Simulation summary

monoclinic HfO2 in P21/c, Ba on Hf's site next to C on O's site, charge +2, on the O site with 3 Hf at 2.04 to 2.14 Å, atom: Hf with 6 O at 2.06 to 2.22 Å and 1 C at 2.39 Å, 2.3 Å from the defect / DFT-r2SCAN / Bader charge of Hf (ground state): 2.58 e / change in the Bader charge of Hf (from the perfect crystal): -0.07 e
HfZrO4 in Pc, no. 7, hydrogen interstitial defect paired with tantalum at the hafnium position, polar orthorhombic phase, Hf and Zr in alternate (001) planes, charge -2, atom: Hf with 7 O at 2.07 to 2.33 Å and 1 H at 2.11 Å, 2.1 Å from the defect / DFT-r2SCAN / Bader charge of Hf (ground state): 2.57 e / change in the Bader charge of Hf (from the perfect crystal): -0.09 e
α-Al2O3 in R-3c, Hf on Al's site next to interstitial H, charge -2, atom: Hf with 1 H at 1.83 Å, 6 O at 2.05 to 2.26 Å and 1 Al at 2.56 Å, part of the defect / DFT-r2SCAN (remark: the vacancy's electrons may be shared out unevenly) / Bader charge of Hf (ground state): 1.67 e
(111) face of germanium whose topmost atoms each carry a single hydrogen atom, Hf atom (in C6H18HfN3; bonded to 3 N, and to Ge of the surface) of the adsorbed product of the step Ge-H* + Hf(NMe2)4 → Ge-Hf(NMe2)3* + HNMe2, at a coverage of 0.80/nm² / r²SCAN on r²SCAN+rVV10 geometries (remark: the product may have lower forms; less sure, as electrons probably drifted into a level that the hole pulls down) / Bader charge of Hf (with the core hole, counting its charge): 2.00 e / adsorbate's gain of Bader electrons with the core hole (which overstates the charge transfer): 0.43
OsAl in Pm-3m, no. 221, vacancy-assisted hafnium migration, Al-site substitutional–vacancy pair, vacancy also on the Al site / DFT-r2SCAN (remark: in the lowest pair an atom of Os has filled the Al vacancy and left its own site empty) / Bader charge of Hf (in the lowest state): 1.67 e / magnetic moment of Hf (in the lowest state): 0 μB / relaxation volume (in the lowest state): 6.2 Å³ / shortest Hf-Os distance (in the lowest state): 2.67 Å / shortest Hf-Al distance (in the lowest state): 2.94 Å
Hf at an Ti site in a-TiB2, mean value over the sites sampled / DFT-r2SCAN (remark: a learned potential made the glass) / Bader charge of Hf: 1.55 e / Bader volume of Hf: 12.5 Å³ / magnetic moment of Hf: 0 μB / distance from Hf to its nearest atom: 2.32 Å